Computed values

Compound; Symmetry; Case; Method; WF [eV]; measured
intermetallic Mn₂CoSn; Imm2, orthorhombic; (100) face; DFT-r2SCAN; 3.90; -
perovskite GdNiO₃; Pnma, orthorhombic; (001) face; DFT-r2SCAN; 5.55; -
NiAs-type MnSb; -; (10-10) face; DFT-r2SCAN; 4.64; -
titanium molybdenum nitride TiMoN₂; Pnma, orthorhombic; (011) face; DFT-r2SCAN; 3.12; -
lanthanum rhodium germanide La₃Rh₄Ge₄; Immm, orthorhombic; (114) face; DFT-r2SCAN; 3.80; -
intermetallic Ta₂Cu; I4/mcm, tetragonal; (100) face; DFT-r2SCAN; 3.69; -
Zr2InN; P63/mmc; (10-11) surface; r2SCAN+rVV10; 3.89; -
ThCr2Si2-type As₂CeNi₂; -; (116) face; DFT-r2SCAN; 3.65; -
Fe2CoGe; Pmmn; (100) surface; DFT-r2SCAN; 4.62; -
intermetallic FeRh₂Cd; P4/mmm, tetragonal; (102) face; DFT-r2SCAN; 4.58; -
intermetallic TiW₃; Immm, orthorhombic; (114) face; DFT-r2SCAN; 4.29; -
B₂Gd₃N₄; Immm, orthorhombic; (101) face; DFT-r2SCAN; 2.74; -
CsCl-type RuSi; Pm-3m; (100) surface; DFT-r2SCAN; 4.67; -
intermetallic SrMg₃Ga₂; C2/m, monoclinic; (20-1) face; DFT-r2SCAN; 3.19; -
intermetallic Ac₂Ir; Pnma, orthorhombic; (201) face; DFT-r2SCAN; 2.57; -
fcc Ca; -; (331) face; r2SCAN+rVV10; 2.91; Ca (Fm-3m): work function = 2.87 eV (photoelectric)
zirconium thallium oxide Zr₃TlO; Cmcm, orthorhombic; (021) face; DFT-r2SCAN; 4.02; -
NiAs-type PdTe; -; (21-30) face; DFT-PBEsol; 4.79; -
calcium thallium phosphide CaTl₂P₂; P6₃/mmc, hexagonal; (10-10) face; DFT-r2SCAN; 3.98; -
hafnium titanium carbide Hf₂Ti₃C₄; C2/m, monoclinic; (201) face; DFT-r2SCAN; 3.52; -
palladium germanide Pd₅Ge₂; C2/c, monoclinic; (20-1) face; RPBE; 4.59; -
DyPdCd2; Cmcm; (010) surface; DFT-r2SCAN; 3.39; -
NbMoB; Cmcm; (111) surface; DFT-PBEsol; 4.56; -
lanthanum gold oxide La₃AuO; Pnma, orthorhombic; (210) face; DFT-r2SCAN; 2.73; -